- hexagonal Sb₂Te (P-3m1): r²SCAN density 6.22 g/cm³, cohesive energy 2.52 eV/atom, states at Fermi level 0.047 per eV per atom